Computed values

the transition state of the gas-phase abstraction GaF3 + SiCl3 → GaF2 + SiCl3F, doublet path by ωB97X-D3(BJ) => distance between the Ga and F atoms of the bond being broken 1.83 Å, MBO(Ga–F) for the breaking bond 0.73, r_Si–F (forming bond) 2.28 Å, Mayer bond order of the incipient Si···F bond 0.27
aqueous conversion of [WO2(H2SiO4)(H3SiO4)(OH)(H2O)]²⁻ (distorted octahedral, singlet, ligand bound by 2 O, protonated at O ×5) to [WO2(H2SiO4)(H3SiO4)(OH)]²⁻ (octahedral, singlet, ligand bound by 3 O, protonated at O ×5), balanced by liquid water; ligand, in any protonation state: silicate by r2SCAN-D4/SMD//B3LYP-D4 with no outer waters (remark: not checked against measurements) => ΔG° at 25 °C 1.7 kJ mol⁻¹
amorphous In-Ga oxide (In:Ga = 1:2), O atom (bonded to 1 In and 2 Ga at 1.86 to 2.19 Å), defect-free, quenched sample 5 by LAK on r2SCAN geometries (remark: such values missed their lab check; a learned potential made the glass) => C_Q (e²qQ/h) of ¹⁷O 5.76 MHz
intermediate in the gas-phase ligand metathesis MoOF4 + Al(C2H5)3 → MoO(C2H5)F3 + Al(C2H5)2F, singlet state, old and new bonds both present by ωB97X-V => r_Al–F (bond formed during the reaction) 1.83 Å, Mayer bond order of the Al–F bond formed in the reaction 0.48
zinc-blende SiGe (space group F-43m), Nb on Si's site, an ordered alloy, in its lowest form at each charge by DD-r2SCAN (remark: not checked against measurements) => V_rel (q = 0) 11.0 Å³, biaxial strain coefficient of the defect formation energy ((001) plane, tensile positive), lowest value over all orientations, charge state 0 -92 meV/%, upper bound over defect orientations of the formation energy change per unit tensile biaxial strain in the (001) plane, defect charge 0 -47 meV/%, rate of change of the formation energy with uniaxial-stress tensile strain along [110], q = 0, lowest value over orientations -45 meV/%, dE_f/dε for uniaxial stress ∥ [110] (ε > 0 in tension, q = 0, max. over orientations) -23 meV/%
antipolar orthorhombic (Pbca) ZrO2 with Sc on 3.12% of the cation sites and Cl on 1.56% of the anion sites, stress-free, one quasi-random Zr31ScO63Cl cell by r²SCAN (remark: not checked against measurements) => theoretical Eg (counting any defect levels) 4.3 eV
initially clean Cu2O(111) with 4.8 adsorbed HBr molecules per nm², 1.24 nm² surface cell by r2SCAN+rVV10 (remark: a rebuilt layer, which a real surface needn't reach) => Q_Bader (mean, before modification) of surface Cu that ends up bonded to 1 added Br 0.51 e, q_Cu from Bader analysis, averaged over surface Cu with 1 bonded added Br, after modification 0.46 e, mean length of the intact back bonds to Cu, O before the modification (surface Cu bonded to 1 Br of the added atoms) 2.425 Å, mean length of the intact back bonds to Cu, O after the modification (surface Cu bonded to 1 Br of the added atoms) 2.558 Å
hafnium nitride (HfN) (space group Fm-3m), Nb dopant at an Hf lattice site, cation-plane coherent TB on (111), by r²SCAN (remark: not checked against measurements; the reference site may not be converged) => E_seg at the site nearest the fault plane, negative for binding 0.120 eV, change in fault energy per 1% of sites, estimated for a dilute random solid solution 6.4 mJ/m²
Mg,W-codoped polar orthorhombic HfO2 (Pca2₁) with 6.25% Mg and 6.25% W on the cation sites, relaxed lattice parameters and positions (zero stress), one Hf28Mg2W2O64 SQS, no configurational averaging by r2SCAN+rVV10 (remark: not checked against measurements) => ε∞ (mean) 4.81
bare NiSi (010) substrate (Pnma axes, b < a, c), surface Ni atom (bonded to H and 4 Si, and to Si of the adsorbate; 0.2 Å above the adsorbate-free surface's top heavy atom) beside intact adsorbed SiH2(NEt2)2, adsorbed at an areal density of 0.44/nm² by RPBE ΔSCF on r2SCAN+rVV10 geometries (remark: its lab check passed, but had no case like this; the thin slab distorts; the surface is metastable, as it has a lower form) => Ni 2p3/2 binding energy shift relative to the substrate peak 0.01 eV
4H-SiC (space group P63mc), As on Si's site next to Be on Si's site, in its lowest form at each charge by HSE06 (remark: not checked against measurements) => lowest diagonal component of the elastic dipole tensor in its principal axes, for charge state -1 and a Fermi level at the valence band edge (positive if it swells the crystal) -0.2 eV, median eigenvalue of Pij for q = -1 and EF = Ev (positive = lattice expansion) -0.1 eV, largest eigenvalue of the defect force-dipole tensor at charge -1, with the Fermi level at the valence band edge (positive when the defect expands the lattice) 3.8 eV
reaction Ru(C6H6)(chd)* + O* → Ru(cyclo[CCHCHCHCHCH])(chd)* + OH* on Ru(10-15) precovered with 5.9 O per nm², 1.69 nm² cell, chd: 1,3-cyclohexadiene by harmonic transition-state theory on rev-vdW-DF2 (remark: this method missed its lab check on clean surfaces' barriers; the layer rearranges into a higher form than its reference, and a lower one may exist; an adsorbate's ring lies on the surface, and has nearly left its metal; the search may have missed a lower arrangement of the layer; may be too fast, as any rise to the separated fragments isn't counted) => log10 of the forward rate constant in site⁻¹ s⁻¹ at 200 °C and unit coverages 1.1, log10 of the forward rate constant in site⁻¹ s⁻¹ at 300 °C and unit coverages 3.2, log10 of the forward rate constant in site⁻¹ s⁻¹ at 400 °C and unit coverages 4.7